Simulation summary

At the TASK level, an N vacancy near the Si3N4/Al0.25Ga0.75N interface, polar faces of Al0.25Ga0.75N (1.4 Å into the amorphous Si3N4 from interface 2, the N face, (000-1), of Al0.25Ga0.75N against Si3N4, at a site bonded to 3 Si) (remark: one site in one model; not converged with the cell's size; the same calculation in HSE06 missed its lab check) shows an energy of the +1/-1 transition level relative to the valence-band edge of Al0.25Ga0.75N of 2.56 eV.

According to TASK, a Ga dangling bond (backed by three N) with added H near the interface of Al2O3 on Al0.25Ga0.75N(0001) (0.8 Å into the Al0.25Ga0.75N from interface 1, the Ga face, (0001), of Al0.25Ga0.75N against Al2O3) (remark: one site in one model; a metastable level in HSE06; a lower structure may be missing; the passivant doesn't stay bonded at the defect; the defect moves or rebonds away from this site; the same calculation in HSE06 missed its lab check) has an energy of the +2/+1 transition level relative to the valence-band edge of Al0.25Ga0.75N of 1.85 eV.